PBE+SOC gives tetragonal WSi2 (space group I4/mmm) (-3% uniaxial strain along [100], other dimensions held) a mean density of states in a window of roughly ±0.2 eV centred on E_F of 0.101 states/eV per atom.
GGA-PBEsol predicts that PbSrRu2O6 (space group Fm-3m) has a mean density of states in a window of roughly ±0.2 eV centred on E_F of 0.507 states/eV per atom, an electron spin polarization in an energy window around E_F of 13.83 % and a largest local spin magnetic moment μ_spin of 1.131 μ_B.
LDA predicts that fluorite-type nickel disilicide (+2.25% shear deformation between [001] and [110]) has a mean density of states in a window of roughly ±0.2 eV centred on E_F of 0.291 states/eV per atom, a mean magnitude of the group velocity on the Fermi surface of 6.470 10⁵ m/s, a total energy per atom referenced to zero strain of 1.605 meV atom⁻¹ and a σ_shear of 1.932 GPa.
revPBE predicts that HfRuMoN3 (space group I4mm) (at 16 gigapascals) has a mean density of states in a window of roughly ±0.2 eV centred on E_F of 0.639 states/eV per atom.
SCAN gives Ti2Ru4RhAl3 (space group P4mm) (-2.25% biaxial strain in the (110) plane, other dimensions held) a mean density of states in a window of roughly ±0.2 eV centred on E_F of 0.440 states/eV per atom.
LDA+U predicts that La2CoFeO6 (space group P4/mmm) has a mean density of states in a window of roughly ±0.2 eV centred on E_F of 0.217 states/eV per atom, an electron spin polarization in an energy window around E_F of -26.27 % and a largest local spin magnetic moment μ_spin of 4.109 μ_B.
GGA-PBEsol gives TaV2MoO6 (space group R3) a mean density of states in a window of roughly ±0.2 eV centred on E_F of 0.422 states/eV per atom, an electron spin polarization in an energy window around E_F of 73.30 % and a largest local spin magnetic moment μ_spin of 1.404 μ_B.
r²SCAN gives ordered NiGe0.4Si0.6 (space group P4/mmm) a mean density of states in a window of roughly ±0.2 eV centred on E_F of 0.340 states/eV per atom.
revPBE predicts that Ga2Al2N3P (space group Cm) (+1.2% [010] uniaxial strain) has a mean density of states in a window of roughly ±0.2 eV centred on E_F of 0.014 states/eV per atom.
GGA-PBEsol gives C54 titanium disilicide (space group Fddd) ((001)-plane biaxial strain: +2.4%) a mean density of states in a window of roughly ±0.2 eV centred on E_F of 0.373 states/eV per atom.
r²SCAN gives dyscrasite (Ag3Sb) (space group Pmm2) (uniaxially strained by +1.6% along [100], zero transverse strain) a mean density of states in a window of roughly ±0.2 eV centred on E_F of 0.285 states/eV per atom, a mean magnitude of the group velocity on the Fermi surface of 8.905 10⁵ m/s, a total energy per atom referenced to zero strain of 1.575 meV atom⁻¹ and a uniaxial stress (+ tensile, − compressive) of 1.543 GPa.
GGA-PBE predicts that Pb4Bi2PN (space group Amm2) has a mean density of states in a window of roughly ±0.2 eV centred on E_F of 0.521 states/eV per atom.
GGA-PBEsol predicts that Co2Ni3Cu3 (space group P4mm) (+2% biaxial strain in the (110) plane, other dimensions held) (remark: doubtful) has a mean density of states in a window of roughly ±0.2 eV centred on E_F of 1.085 states/eV per atom, a largest local spin magnetic moment μ_spin of 1.642 μ_B and a total energy per atom referenced to zero strain of 10.56 meV atom⁻¹.
GGA-PBEsol gives WC (space group P63mc) (+2% biaxial strain in the (0001) plane) a mean density of states in a window of roughly ±0.2 eV centred on E_F of 0.414 states/eV per atom, a total energy per atom referenced to zero strain of 4.954 meV atom⁻¹ and an average in-plane stress (tensile positive) of 3.360 GPa.
LAK gives ordered Hf0.5Ti0.5N (space group P4/mmm) ((001)-plane biaxial strain: +3%) a mean density of states in a window of roughly ±0.2 eV centred on E_F of 0.441 states/eV per atom, a mean magnitude of the group velocity on the Fermi surface of 6.960 10⁵ m/s and an average in-plane stress (tensile positive) of 15.62 GPa.
GGA-PBE predicts that ZrTiN2 (space group P4/mmm) (-1% biaxial strain in the (110) plane) has a mean density of states in a window of roughly ±0.2 eV centred on E_F of 0.397 states/eV per atom, a mean magnitude of the group velocity on the Fermi surface of 7.600 10⁵ m/s, a total energy per atom referenced to zero strain of 4.378 meV atom⁻¹ and an average in-plane stress (tensile positive) of -6.600 GPa.
r²SCAN gives Cr4ZnSiC2 (space group P-6m2) ((0001)-plane biaxial strain: -0.8%) a mean density of states in a window of roughly ±0.2 eV centred on E_F of 0.586 states/eV per atom.
WC gives MnCoNi (space group P3m1) (+3% biaxial strain in (0001), no Poisson relaxation) a mean density of states in a window of roughly ±0.2 eV centred on E_F of 1.509 states/eV per atom, a mean magnitude of the group velocity on the Fermi surface of 2.559 10⁵ m/s, an electron spin polarization in an energy window around E_F of 3.28 % and a largest local spin magnetic moment μ_spin of 0.943 μ_B.
LAK predicts that AgCu2Ge (space group Pm) has a mean density of states in a window of roughly ±0.2 eV centred on E_F of 0.249 states/eV per atom.
PBEsol+U predicts that ordered Mg0.25Zn0.75Se (space group R-3m) (remark: doubtful) has a mean density of states in a window of roughly ±0.2 eV centred on E_F of 0.132 states/eV per atom.
revPBE predicts that V2TaCrC4 (space group C2/m) has a mean density of states in a window of roughly ±0.2 eV centred on E_F of 0.415 states/eV per atom, an electron spin polarization in an energy window around E_F of -12.81 % and a largest local spin magnetic moment μ_spin of 1.756 μ_B.
rSCAN predicts that molybdenum mononitride (space group I4/mmm) has a mean density of states in a window of roughly ±0.2 eV centred on E_F of 0.447 states/eV per atom and a mean magnitude of the group velocity on the Fermi surface of 4.903 10⁵ m/s.
GGA-PBEsol gives CaPbNb2O6 (space group P4/mmm) a mean density of states in a window of roughly ±0.2 eV centred on E_F of 0.344 states/eV per atom.
r²SCAN+rVV10 gives Hf2ZrNiSi4 (space group Pm) a mean density of states in a window of roughly ±0.2 eV centred on E_F of 0.479 states/eV per atom.
LAK predicts that AuO2 (space group Fmmm) (+3% biaxial strain in the (001) plane, other dimensions held) has a mean density of states in a window of roughly ±0.2 eV centred on E_F of 0.807 states/eV per atom and a mean magnitude of the group velocity on the Fermi surface of 2.443 10⁵ m/s.
r²SCAN predicts that Fe2Co5 (space group I4/mmm) (-1.5% biaxial strain in (001), no Poisson relaxation) has a mean density of states in a window of roughly ±0.2 eV centred on E_F of 0.746 states/eV per atom, an electron spin polarization in an energy window around E_F of -64.61 % and a largest local spin magnetic moment μ_spin of 2.816 μ_B.
PBE+rVV10L predicts that SnGe7 (space group Cm) (at 2 GPa) has a mean density of states in a window of roughly ±0.2 eV centred on E_F of 0.035 states/eV per atom.
GGA-PBE predicts that ruthenium aluminide (space group Pm-3m) (with the lattice vectors of RuSi) has a mean density of states in a window of roughly ±0.2 eV centred on E_F of 0.738 states/eV per atom and a mean magnitude of the group velocity on the Fermi surface of 5.900 10⁵ m/s.
WC predicts that fluorite-type CoSi2 (space group Fm-3m) has a mean density of states in a window of roughly ±0.2 eV centred on E_F of 0.350 states/eV per atom and a mean magnitude of the group velocity on the Fermi surface of 7.370 10⁵ m/s.
LDA predicts that LaPt5 (space group P6/mmm) (-0.8% [1-100] uniaxial strain) (remark: doubtful) has a mean density of states in a window of roughly ±0.2 eV centred on E_F of 0.726 states/eV per atom.
r²SCAN predicts that fcc ruthenium metal has a mean density of states in a window of roughly ±0.2 eV centred on E_F of 1.038 states/eV per atom and a mean magnitude of the group velocity on the Fermi surface of 7.046 10⁵ m/s.
GGA-PBE gives TiVGe2 (space group Pmmm) (at 6 gigapascals) a mean density of states in a window of roughly ±0.2 eV centred on E_F of 0.721 states/eV per atom.